bare Ru(0001), band of the antisymmetric Ru-B stretch of B bonded to three Ru (mixed with the antisymmetric stretch of H bonded to B and Ru; the higher in wavenumber of 2 such; one mode per cell) at the reacting site after the step BH3 → BH2* + H*, 1.0 nm² cell by GGA-PBEsol (remark: not checked against measurements; the product may have lower forms) => out-of-plane IR intensity per cell 0.0 km/mol